First-principles data

L12 Ir3Pa, (110) slab by r²SCAN → vacuum work function 4.0 eV
BZT (Ba3O9Ta2Zn) by r²SCAN → theoretical density 7.91 g/cm^3, formation energy ΔEcp relative to the most competing phases -46 meV per atom, cohesive energy 6.35 eV per atom; vs observed: density 7.944 g/cm³ (perovskite, theoretical density from lattice constants)
BrInSe [P21/c] by r2SCAN+rVV10 → atomic volume 28 A^3/atom
Sc2Zr3N4 [P-3m1] by r2SCAN, for the best-conducting or the mean polarisation (remark: above a zero of ε1 at 0.38 eV that is too damped to count) → energy of the lowest-lying plasmon mode for the most conducting or the mean polarization 14.71 eV